Computed values

Al in dilute solid solution in CoIr2 [Immm, No. 71] was studied in DFT (r2SCAN), where its heat of solution of Al equals -1.58 eV, its heat of solution of Al at saturation equals 0.49 eV and its change of volume by one atom of Al equals -0.8 Å³.

Al in dilute solid solution in CuGe3Y2 [Fmmm, No. 69] was studied in DFT (r2SCAN), where its heat of solution of Al equals 0.00 eV, its heat of solution of Al at saturation equals 0.22 eV and its change of volume by one atom of Al equals 2.5 Å³.

Within DFT (r2SCAN), Al in dilute solid solution in FeGe [C2/m, No. 12] is found to have a heat of solution of Al of -0.56 eV, a heat of solution of Al at saturation of -0.08 eV and a change of volume by one atom of Al of -1.1 Å³.